Simulation summary

A Te_At center in a sheet of At (1-in-32 replacement) was studied in DFT (PBEsol), where its net spin moment of the cell equals 1 μB and its largest spin moment on one atom equals 0.285 μB. Within LAK, a Fe_Pt center in a sheet of PtS2 (25% Fe substitution) is found to have a net spin moment of the cell of 2 μB and a largest spin moment on one atom of 2.344 μB. Within TASK, a Br_O center (4-fold site) in BaSiP2O8 (C2/m, No. 12) (1-in-24 replacement) is found to have a net spin moment of the cell of 1.001 μB and a largest spin moment on one atom of 0.332 μB. Within GAM, a Cd_Al center in paraelectric BaAl2O4 (1-in-12 replacement) is found to have a net spin moment of the cell of 1 μB and a largest spin moment on one atom of 0.158 μB. Within WC, a neutral Li interstitial in AgCuAsO4 (I-4) (28-atom cell) is found to have a net spin moment of the cell of 2.926 μB and a largest spin moment on one atom of 0.441 μB. A neutral Mn vacancy in MnZrO3 (R3c) (40-atom cell) was studied in DFT (PBEsol), where its net spin moment of the cell equals 3 μB and its largest spin moment on one atom equals 4.285 μB. Within DFT (PBEsol), a H_O center (site 1 of 2) in NaBaBO3 (C2/m, No. 12) (1-in-24 replacement) is found to have a net spin moment of the cell of 1 μB and a largest spin moment on one atom of 0.064 μB. A neutral v_Ra center in RaSr3S4 (Cmmm, No. 65) (simulation box of 32 atoms) was studied in r2SCAN meta-GGA, where its net spin moment of the cell equals 1.98 μB and its largest spin moment on one atom equals 0.254 μB. Within DFT (PBEsol), P substituting for O (next to 1 Ge and 1 Hf) in Sr3HfGe2O9 (P-3m1) (1 in 27) is found to have a net spin moment of the cell of 1 μB and a largest spin moment on one atom of 0.332 μB. Within DFT-LDA, a Ge_Al center (site 2 of 4) in In2Al4As5Sb (P3m1, No. 156) (1-in-16 replacement) (remark: doubtful: the moment doesn't fit the electron count, so bands are partly filled on this k-mesh) is found to have a net spin moment of the cell of 0.682 μB and a largest spin moment on one atom of 0.136 μB. Within r2SCAN+rVV10, a Li_Mg center in MgPt3O6 (Cmmm, No. 65) (1-in-4 replacement) (remark: doubtful) is found to have a net spin moment of the cell of 0.333 μB and a largest spin moment on one atom of 0.066 μB. A Ta_W center in CaWO4 (I41/amd, No. 141) (1-in-6 replacement) was studied in DFT (PBEsol), where its net spin moment of the cell equals 1 μB and its largest spin moment on one atom equals 0.187 μB. Within DFT-LDA, a Ca_K center in CsKO2 (C2/c, No. 15) (1-in-8 replacement) (remark: doubtful) is found to have a net spin moment of the cell of 0.003 μB and a largest spin moment on one atom of 0.001 μB. Within DFT (PBEsol), a neutral v_I center in a sheet of Mg2MnI6 (simulation box of 36 atoms) is found to have a net spin moment of the cell of 19 μB and a largest spin moment on one atom of 4.341 μB. Within vdW-DF, a neutral Cu_i center in ZnIrF6 (R-3, No. 148) (simulation box of 32 atoms) is found to have a net spin moment of the cell of 3 μB and a largest spin moment on one atom of 0.482 μB. Within HSE06 hybrid DFT, a neutral v_K center in KTaN2 (I-42d, No. 122) (simulation box of 32 atoms) (remark: doubtful) is found to have a net spin moment of the cell of 0.500 μB and a largest spin moment on one atom of 0.079 μB. A neutral v_N center (site 1 of 8) in InGaAl2N4 (Pm, No. 6) (simulation box of 32 atoms) was studied in r2SCAN meta-GGA (remark: doubtful: the moment doesn't fit the electron count, so bands are partly filled on this k-mesh), where its net spin moment of the cell equals 0.875 μB and its largest spin moment on one atom equals 0.052 μB. A Sr_V center in Cu3Au-type VPt3 (1-in-8 replacement) was studied in r2SCAN meta-GGA (remark: doubtful), where its net spin moment of the cell equals 7.854 μB. A H_O center (site 7 of 7) in Zn3Mo2O9 (P21/m, No. 11) (1-in-18 replacement) was studied in r2SCAN meta-GGA, where its net spin moment of the cell equals 1 μB. An As_O center (4-fold site) in A-type Y2O3 (P-3m1, No. 164) (11.1% As substitution) was studied in WC, where its net spin moment of the cell equals 0.999 μB and its largest spin moment on one atom equals 0.208 μB. Within r2SCAN meta-GGA, a Pb_Mn center in rock salt MnN (1-in-16 replacement) (remark: not the ground state; doubtful) is found to have a net spin moment of the cell of 56.81 μB. Within r2SCAN-L, Rh substituting for Te in TeO3 (R-3c) (1 in 8) is found to have a net spin moment of the cell of 3 μB and a largest spin moment on one atom of 1.132 μB. As substituting for O (2-fold site) in wolframite-type InVO4 (P2/c) (1 in 16) was studied in MS-PBEl, where its net spin moment of the cell equals 1 μB and its largest spin moment on one atom equals 0.957 μB. Within r2SCAN+rVV10, an As_O center (site 1 of 7) in LiCrP2O7 (P21, No. 4) (1-in-28 replacement) is found to have a net spin moment of the cell of 11 μB and a largest spin moment on one atom of 2.603 μB. Bi substituting for Sn in CoB2SnO6 (R-3) (1 in 4) was studied in HLE17 (remark: doubtful: the moment doesn't fit the electron count, so bands are partly filled on this k-mesh), where its net spin moment of the cell equals 11.59 μB and its largest spin moment on one atom equals 2.695 μB. A Cd_Mn center in CsMnTe2 (P-1, No. 2) (1-in-8 replacement) was studied in r2SCAN meta-GGA (remark: doubtful: the moment doesn't fit the electron count, so bands are partly filled on this k-mesh), where its net spin moment of the cell equals 3.833 μB and its largest spin moment on one atom equals 4.102 μB. A Pt_Ir center in Rb3IrO4 (I4/mmm, No. 139) (1-in-4 replacement) was studied in DFT (PBEsol) (remark: doubtful: the cells may be in different spin or electronic states, so their differences needn't come from the stated change), where its net spin moment of the cell equals 3 μB. Within DFT (PBEsol), a neutral v_Bi center (8-fold site) in Ba5Bi2O2 (P4/mmm, No. 123) (simulation box of 36 atoms) (remark: doubtful: the moment doesn't fit the electron count, so bands are partly filled on this k-mesh) is found to have a net spin moment of the cell of 0.501 μB and a largest spin moment on one atom of 0.009 μB. W substituting for In in In2Si2O7 (C2/m) (1 in 6) was studied in r2SCAN+D3(BJ)-ATM, where its net spin moment of the cell equals 3 μB. An O_H center in Cs2LiMnH6 (P-3m1, No. 164) (5.56% O substitution) was studied in r2SCAN meta-GGA, where its net spin moment of the cell equals 7 μB and its largest spin moment on one atom equals 2.796 μB. Within DFT-LDA, a neutral Sb_Te center (6-fold site) in a sheet of Bi2Sb2Se3Te3 (simulation box of 20 atoms) (remark: doubtful) is found to have a net spin moment of the cell of 0.000 μB and a largest spin moment on one atom of 0.000 μB. Within r2SCAN+rVV10, P substituting for S (next to 1 Mg and 3 Y) in Mg2Y3CrS8 (R-3m) (1 in 16) is found to have a net spin moment of the cell of 7 μB and a largest spin moment on one atom of 2.953 μB.